Simulation summary

Ta-Mn-Ga compound TaMn<sub>2</sub>Ga (No. 123), +3.6% equibiaxial strain in (001) by DFT (PBEsol) → unit-cell edge length a 4.217 Å, unit cell dimension c 3.027 Å, ρ 11.12 g/cm3, mean nearest-neighbour distance 2.595 Å, shortest Ta–X distance (X in the first shell) 2.595 Å, longest Ta–X distance (X = first-shell neighbor) 3.027 Å
triclinic ordered MgTe0.25Se0.25S2.5 (P-1), at 2 GPa by DFT (r2SCAN) → unit-cell edge length a 6.515 Å, cell parameter along the b axis 6.715 Å, unit cell dimension c 8.693 Å, ρ 3.174 g/cm3, mean nearest-neighbour distance 2.345 Å, shortest Mg–X distance (X in the first shell) 2.447 Å
Cl<sub>3</sub>F (No. 36) by HSE06+D3 → unit-cell edge length a 7.131 Å, cell parameter along the b axis 8.464 Å, unit cell dimension c 7.589 Å, ρ 1.817 g/cm3, mean nearest-neighbour distance 1.808 Å
Zr<sub>5</sub>TaSi<sub>4</sub> (zirconium tantalum silicide) (No. 83), -1.2% equibiaxial strain in (001) by DFT (r2SCAN) → unit-cell edge length a 6.892 Å, unit cell dimension c 3.772 Å, ρ 6.946 g/cm3, mean nearest-neighbour distance 2.599 Å, shortest Si–X distance (X in the first shell) 2.411 Å, longest Si–X distance (X = first-shell neighbor) 2.848 Å